First-principles data

| crystal | space group | case | theory | remark | result |
|---|---|---|---|---|---|
| interstitial N2 in amorphous InGaZnO_x (In:Ga:Zn = 1:2:1) | - | void-adjacent site where it sits as molecular N2 in charge state 0, neither N bonded to a metal, E_F at the CBM, relative to N2 gas | HISS | a learned potential made the glass; not checked against measurements; without dispersion; one site in one model | formation energy at charge 0 0.92 eV |
| gas-phase dissociation MgH(iPr)⁻ → Mg(iPr) + H⁻ | - | - | ωB97M-V//ωB97X-D3(BJ) | not checked against measurements | fragmentation energy at 0 K 2.26 eV |
| one chlorine atom introduced into the amorphous Ti35Si22N43 structure | - | in one cell, at the highest saddle of the easiest endless path, with nearby atoms Si 2.52, Ti 2.54, N 2.60, Si 2.61, Ti 2.61, Ti 2.62, N 2.64, N 2.81, N 2.87, Ti 3.02 Å away, without zero-point energy | PBEsol on rescaled r2SCAN geometries | not checked against measurements; the glass itself settled at a site, which makes this unsure; a most stable site has a host atom moved to another place, and a lower one may have been missed; the chain of hops may not join up in DFT; for H in metallic glasses such barriers are mostly above the measured ones; a learned potential made the glass | activation energy of the diffusion coefficient 2.55 eV |
| InGaZnO4 (amorphous, low density, 5.24 g/cm³) | - | Zn atom (bonded to 4 O; 3.81 Å from the defect) at interstitial H (charge +1; as a hydroxyl; nearest metals Ga at 2.4 Å, Zn at 2.5 Å, Ga at 2.7 Å, Ga at 3.4 Å and Zn at 3.5 Å) | LAK on r2SCAN geometries | such values missed their lab check; a learned potential made the glass | ⁶⁷Zn quadrupolar coupling constant C_Q 34.6 MHz |
| ruthenium aluminide | Pm-3m, #221 | free-standing wire, 0.8 nm across and running along [110],, 16-atom Al8Ru8 repeat unit | RPBE on rescaled r2SCAN geometries | not checked against measurements | per-atom excess energy E_exc vs. bulk (0 K) 1.031 eV atom⁻¹; surface excess energy based on nominal area at 0 K 2.43 J m-2 |
| oxygen vacancy complexed with nitrogen in the vicinity of the interface of amorphous Al2O3 with bixbyite-type In2O3(001) | - | in bixbyite In2O3, 0.0 Å from interface 1 | HISS | one site in one model; includes a wider rearrangement of the stack; the same calculation in HSE06 missed its lab check | ε(+3/+2) relative to the valence band maximum of bixbyite In2O3 1.87 eV; ε(+3/0) relative to the valence band maximum of bixbyite In2O3 1.97 eV; ε(+2/0) relative to the valence band maximum of bixbyite In2O3 2.03 eV |
| the 180° domain wall on (11-20) in wurtzite Al0.833Ga0.167N | - | the armchair inversion boundary, one random arrangement of 240 sites | PBEsol on r2SCAN+rVV10 geometries | not checked against measurements | E_DW 307 mJ/m²; mean E_b for domain wall motion by one step, wall kept flat 294 mJ/m² |
| silicon | - | (Au(Si) + F(i)) complex, charge +1, Cs but nearly C3v symmetry, local vibrational mode: the only one found about its light atoms, mainly a stretch of Si-F | RPBE at r2SCAN's lattice | further local modes may be missing | harmonic mode frequency ω (64-site supercell, Brillouin zone sampled at one point) 767 cm⁻¹ |